Simulation summary

IrSb (P63/mmc), (20-21) surface by GGA-PBEsol → specific surface energy 1.11 J/m2
orthorhombic KZnScTe3 (Cmcm, No. 63), (011)-oriented surface by r2SCAN+rVV10 → specific surface energy 0.42 J/m2
rhombohedral MgHgTe2 (R3m, No. 160), (01-18)-oriented surface, another cut by r2SCAN+rVV10 → specific surface energy 0.43 J/m2
monoclinic Ag4In4(TeO4)(SeO4)7 (Cm, No. 8), (20-1)-oriented surface by r²SCAN (remark: may be polar) → specific surface energy 0.67 J/m2
hexagonal La5Ge3 (P63/mcm, No. 193), (10-10)-oriented surface by GGA-PBEsol → specific surface energy 0.95 J/m2
tetragonal LaNbN2 (P4/nmm, No. 129), (201)-oriented surface by r²SCAN (remark: perhaps lowered by a distortion) → specific surface energy 1.09 J/m2
trigonal RhAuSn2 (P-3m1, No. 164), (11-20)-oriented surface by r²SCAN → specific surface energy 1.07 J/m2
monoclinic Au6InAl2 (C2/c, No. 15), (001)-oriented surface by r²SCAN → specific surface energy 0.70 J/m2
rhombohedral MgZr3Ni8 (R3m, No. 160), (11-26)-oriented surface, no spin by r²SCAN → specific surface energy 2.18 J/m2
C15 HfNi2, (110)-oriented surface, no spin by r²SCAN → specific surface energy 2.39 J/m2
tetragonal Li2Mg2Ag5 (I4/mmm, No. 139), (109)-oriented surface by r²SCAN → specific surface energy 0.84 J/m2
tetragonal Hf2Al (I4/mcm, No. 140), (110)-oriented surface by r²SCAN → specific surface energy 2.14 J/m2